DFT results

| formula | symmetry | case | functional | remark | result |
|---|---|---|---|---|---|
| bare TiN(100) | - | surface Ti atom (bonded to 5 N, and to F of the adsorbate; 0.1 Å below the adsorbate-free surface's top heavy atom; one of 2 alike) beside reacted octafluorocyclobutane (split into C4F6 (on Ti) and 2 × F (on Ti)), coverage 0.86 per nm² | r2SCAN on r2SCAN+rVV10 geometries | other products may be lower | Bader charge of Ti (ground state) 1.85 e; Bader charge of Ti (with the core hole, counting its charge) 1.48 e |
| adsorbate-free Cu (111) facet | - | surface Cu atom (bonded to 9 Cu, and to Cl of the adsorbate; level with the adsorbate-free surface's top heavy atom; one of 10 alike) beside reacted SnCl4 (split into Cl2Sn (on Cu) and 2 × Cl (on Cu)), areal coverage of 1.14 per square nanometer | RPBE ΔSCF on r2SCAN+rVV10 geometries | its lab check passed, but had no case like this; other products may be lower | core-level Cu 2p3/2 binding energy (from the Fermi level, calibrated to one measured line) 932.61 eV; core-level Cu 2p3/2 binding-energy shift (relative to the substrate's own line) -0.20 eV |
| amorphous indium gallium zinc oxide with an atomic ratio of In:Ga:Zn = 1:3:6 | - | O atom (bonded to 1 In, 1 Ga and 2 Zn; 2.91 Å from the defect) at an O vacancy holding one H (charge +1; as H on metal; the missing O was bonded to 1 Ga and 2 Zn; nearest metals Ga at 1.8 Å, Zn at 1.9 Å, Zn at 2.3 Å, Zn at 2.6 Å and Ga at 3.3 Å) | HSE06 on r2SCAN geometries | such values missed their lab check; a learned potential made the glass; the sign means little, as η is near 1 | quadrupole coupling C_Q of ¹⁷O -2.20 MHz |
| Al(N(CH3)2)Br2* → AlBr2* + N(CH3)2* on the Al-terminated Al3Ti(110) surface | - | - | RPBE//rev-vdW-DF2 | this method puts whole depositions too far uphill | reaction energy (each species adsorbed separately) 0.12 eV |
| gas-phase reaction P(NEtMe)3 → PH(NEtMe)2 + MeN=CHMe | - | - | ωB97M(2)//PBE0-D3(BJ) | not checked against measurements | activation enthalpy at 298 K (one step) 274.3 kJ/mol |
| a-InGaO (In:Ga = 2:1) | - | metal with a share of the trapped electrons at an O vacancy holding one H (charge -1; with two electrons trapped on metals) | LAK ΔSCF on r2SCAN geometries | not checked against measurements; a learned potential made the glass; some sites may ionize in a larger cell; most sites are probably less stable than at charge +1 | scatter (1σ) of the core-level In 3d binding-energy shift (over 5 sites where that is In) 0.23 eV |
| AlNi | Pm-3m, no. 221 | Al-on-Ni antisite defect | RPBE + defect scattering theory | not checked against measurements | residual resistivity in the dilute limit 2.69 μΩ cm per at.% |
| reaction 3/2 Mo(s) + O3(g) → 3/2 MoO2(s) | - | - | r2SCAN+rVV10//rev-vdW-DF2 | not checked against measurements | electronic reaction energy -11.53 eV; reaction free energy with each gas at 1 bar (200 °C) -10.45 eV; reaction free energy with each gas at 1 bar (300 °C) -10.24 eV; reaction free energy with each gas at 1 bar (400 °C) -10.03 eV |
| XeF2 adsorbed on OH-terminated 4H-SiC(0001), with one OH on each top Si atom | - | not dissociated, surface concentration 1.02E14 cm-2 | r2SCAN+rVV10 | not checked against measurements; an idealized termination | adsorption energy (negative if bound) -0.34 eV |
| wurtzite ZnO with uncompensated vacancies on 2.08% of the O sites | - | stress-free, Zn48O47 cell | DFT (PBEsol) | the same calculation in r2SCAN+rVV10 missed its lab check | optical permittivity perpendicular to c 5.08; optical permittivity along c 5.18 |
| a-Si3N4 with an areal density of 4.3 per nm² for NH2 and 4.3 per nm² for NH | - | reaction N-H* + MoCl5 → N-MoCl4* + HCl at a full inhibitor layer of benzoic acid (bound by PhCOOH + NH2* → C7H5O2* + NH3; 4.3 per nm²), A = 1.16 nm², P = 10 Pa | transition-state theory on HSE06-D3(BJ)//r2SCAN+rVV10 | not checked against measurements; a higher saddle may lie on the way; an unconfirmed saddle; its edge-sharing tetrahedra may be unusually reactive; its electronic state is in doubt; one patch of a glass that a learned potential made; the by-product is still bonded; the slab has a lower form; with estimated vibrations | log10 of the net rate per site in s⁻¹, ignoring competing reactions (250 °C) -17.9; log10 of the net rate per site in s⁻¹, ignoring competing reactions (400 °C) -14.3; log10 of the net rate per site in s⁻¹, ignoring competing reactions (550 °C) -12.1 |
| symmetric tilt grain boundary in hcp Os with tilt axis [1-210] and grain boundary plane (30-32) | - | - | PBEsol + Landauer transport | the same calculation in r2SCAN missed its lab check | specific resistance 0.984 fΩ m²; mean electron reflection probability 55.5 %; Landauer conductance per area 0.5642 ×10¹⁵ S/m² |
| the reaction CH2* + O* → CH* + OH* on Mo(110) | - | - | optB88-vdW//rev-vdW-DF2 | the same calculation in rev-vdW-DF2 missed its lab check | activation barrier from the separately adsorbed reactants 1.17 eV |
| HBr/W(110) adsorption system | - | - | detailed balance with unit sticking on optB88-vdW//rev-vdW-DF2 | the same calculation in rev-vdW-DF2 missed its lab check on binding energies | log10 of the desorption rate constant in s⁻¹ (200 °C) 10.0; log10 of the desorption rate constant in s⁻¹ (300 °C) 10.7; log10 of the desorption rate constant in s⁻¹ (400 °C) 11.2 |
| SOCl2 on partially silylated alpha-cristobalite SiO2(101) with 2.4 OSiMe3 and 2.4 OH per nm² | - | not dissociated, surface concentration 0.61E14 cm-2 | RPBE-D3//r2SCAN+rVV10 | not checked against measurements; distant slab atoms move, so it may depend on the cell's size; one of several forms of this termination; at best metastable, as a reacted form is lower in r2SCAN+rVV10 | adsorption energy (negative if bound) -0.38 eV |
| the gas-phase dissociative electron attachment e⁻ + ZnEt(NMe2) → ZnEt + NMe2⁻ | - | - | r2SCAN-D4//ωB97X-D3(BJ) | not checked against measurements | thermochemical threshold energy at 0 K 2.28 eV |